ordered Ga₀.₅Al₀.₅Ni (space group Fm3̄m) was studied in WC, where its density of electronic states g(E) within roughly 0.2 eV on either side of the Fermi level equals 0.423 states/eV per atom and its average vF equals 7.206 10⁵ m/s.
Within PBE, BaSrNb2O6 (space group P4/mmm) (remark: doubtful) is found to have a density of electronic states g(E) within roughly 0.2 eV on either side of the Fermi level of 0.263 states/eV per atom.
NiCoAl (space group P3m1) was studied in revTPSS, where its density of electronic states g(E) within roughly 0.2 eV on either side of the Fermi level equals 1.000 states/eV per atom, its average vF equals 2.824 10⁵ m/s, its spin polarization around the Fermi energy equals -59.02 % and its maximum spin magnetic moment on a single atom equals 1.323 Bohr magnetons.
Within rev-vdW-DF2, SnCdPbTe₄ (space group R3m) (under uniaxial strain of -4.5% in the [0001] direction) is found to have a density of electronic states g(E) within roughly 0.2 eV on either side of the Fermi level of 0.570 states/eV per atom.
Within r²SCAN, PdCoFe₂ (space group P4/mmm) ([100], [001] shear strain component = +4.5%) is found to have a density of electronic states g(E) within roughly 0.2 eV on either side of the Fermi level of 0.758 states/eV per atom, an average vF of 3.599 10⁵ m/s, a spin polarization around the Fermi energy of -67.63 %, a maximum spin magnetic moment on a single atom of 3.161 Bohr magnetons, an energy difference ΔE with respect to the unstrained lattice of 8.119 meV per atom and a tangential stress of 4.571 GPa.
TiNbCN (space group P4/mmm) (on the lattice of HfNbCN) was studied in LDA (VWN), where its density of electronic states g(E) within roughly 0.2 eV on either side of the Fermi level equals 0.439 states/eV per atom and its average vF equals 6.465 10⁵ m/s.
Within PBEsol, anti-NiAs-type niobium nitride (-1% equibiaxial strain in (0001)) is found to have a density of electronic states g(E) within roughly 0.2 eV on either side of the Fermi level of 0.190 states/eV per atom, an average vF of 4.677 10⁵ m/s, an energy difference ΔE with respect to the unstrained lattice of 5.152 meV per atom and a mean in-plane stress σ∥ (positive = tensile) of -7.727 GPa.
Within LDA, cupric oxide (CuO) (space group P4₂/mnm) is found to have a density of electronic states g(E) within roughly 0.2 eV on either side of the Fermi level of 0.956 states/eV per atom.